DFT results

Cl occupying the Si site at the Σ9 (221)[1$\bar{1}$0] symmetric tilt grain boundary of fluorite-type CoSi$_2$, replacing Si at the most open boundary site, coverage of one solute atom per 1.27 nm² | DFT-r2SCAN (remark: not checked against measurements) | segregation energy relative to a substitutional site in bulk CoSi$_2$ (negative = favorable segregation) -0.48 eV
Al substituting for Co at the coincidence interface of Si-terminated CoSi2(111) with bcc Ta(110), one impurity atom per 1.22 nm², near-coincidence match of 5:8 surface cells, in-plane rotation 24.7°, misfit accommodated by straining the tantalum 0.5% and -1.5% | DFT-PBEsol (remark: not checked against measurements; an idealized interface, with no sites tried inside the Ta) | lowest segregation energy, referenced to a substitutional site in bulk CoSi$_2$ (negative values favour segregation) -0.92 eV